DFT results

We ran r2SCAN + SOC on n-type carriers in YSbSe3 (space group P2_1/m) (remark: The undoped crystal's own electrons and holes change the coefficient by 10 μV/K or more up to 10¹⁸ per cm³ at 900 K, and the second set's often at heavier doping and lower temperature too. Those values hang on the gap, and on giving electrons and holes the same relaxation time. r2SCAN usually makes a gap too narrow. HSE06 gives these bands a gap of 1.27 eV) and found that its Seebeck coefficient S at T = 300 K and doping concentration 1e+18 cm⁻³ is -494 uV/K, its Seebeck coefficient S at T = 300 K and doping concentration 1e+19 cm⁻³ is -297 uV/K, its Seebeck coefficient S at T = 300 K and doping concentration 1e+20 cm⁻³ is -112 uV/K and its Seebeck coefficient S at T = 300 K and doping concentration 1e+21 cm⁻³ is -20 uV/K. We ran r2SCAN + SOC on holes in the valence band of beta-GaTe (remark: The undoped crystal's own electrons and holes change the coefficient by 10 μV/K or more up to 10¹⁸ per cm³ at 600 K and up to 10¹⁹ at 900 K, and the second set's often at heavier doping and lower temperature too. Those values hang on the gap, and on giving electrons and holes the same relaxation time. r2SCAN usually makes a gap too narrow. HSE06 gives these bands a gap of 0.78 eV) and found that its Seebeck coefficient S at T = 300 K and doping concentration 1e+18 cm⁻³ is 354 uV/K, its Seebeck coefficient S at T = 300 K and doping concentration 1e+19 cm⁻³ is 172 uV/K and its Seebeck coefficient S at T = 300 K and doping concentration 1e+20 cm⁻³ is 56 uV/K. When n-type carriers in Ca3SbAs (space group Pmmn) is calculated with r2SCAN + SOC (remark: The undoped crystal's own electrons and holes change the coefficient by 10 μV/K or more up to 10¹⁸ per cm³ at 900 K, and the second set's often at heavier doping and lower temperature too. Those values hang on the gap, and on giving electrons and holes the same relaxation time. r2SCAN usually makes a gap too narrow. HSE06 gives these bands a gap of 1.19 eV), the Seebeck coefficient S at T = 300 K and doping concentration 1e+18 cm⁻³ is -432 uV/K, the Seebeck coefficient S at T = 300 K and doping concentration 1e+19 cm⁻³ is -247 uV/K, the Seebeck coefficient S at T = 300 K and doping concentration 1e+20 cm⁻³ is -144 uV/K and the Seebeck coefficient S at T = 300 K and doping concentration 1e+21 cm⁻³ is -60 uV/K. When holes in the valence band of Ni9Ti2Zr (space group R-3m) is calculated with r2SCAN + SOC (remark: The undoped crystal's own electrons and holes change the coefficient by 10 μV/K or more up to 10²¹ per cm³ at 300 K, up to 10²¹ at 600 K and up to 10²¹ at 900 K, and the second set's often at heavier doping and lower temperature too. Those values, of which some even have their sign reversed, hang on the overlap, and on giving electrons and holes the same relaxation time. HSE06 gives these bands no gap), the Seebeck coefficient S at T = 300 K and doping concentration 1e+18 cm⁻³ is -15 uV/K, the Seebeck coefficient S at T = 300 K and doping concentration 1e+19 cm⁻³ is -15 uV/K, the Seebeck coefficient S at T = 300 K and doping concentration 1e+20 cm⁻³ is -14 uV/K and the Seebeck coefficient S at T = 300 K and doping concentration 1e+21 cm⁻³ is 5 uV/K.